We ran r²SCAN+rVV10 on a proton on O at the 180° domain wall on (110) in tetragonal PbTiO3 (a and b fixed to the SrTiO3 lattice, q = +1, defect site (0.5, 0.5, 0) in the paraelectric reference cell, 91 Å² of wall per defect) and found that its shortest H bond length at the most stable site at the domain wall is 0.97 angstrom, its Bader atomic charge of H in the minimum-energy configuration at the domain wall is 0.54 e, its shortest bond length of H in the energetically favoured domain is 0.97 angstrom and its Bader partial charge of the hydrogen atom in its preferred domain is 0.54 e.